Calculated properties

[r2SCAN on HSE06 geometries] c-boron nitride, v_N-S_N pair, charge +1, spin 1/2, about Cs symmetry, nucleus: B with 4 N at 1.55 to 1.56 Å, 2.48 Å from the atom with the most spin, mean of 3 alike (remark: a lower, rearranged state exists; in a test radical the isotropic part was over 25% off the all-electron value): isotropic ¹¹B hyperfine coupling constant = 9.17 MHz, axial part b of the boron-11 hyperfine tensor (where A∥ = a + 2b) = 1.06 MHz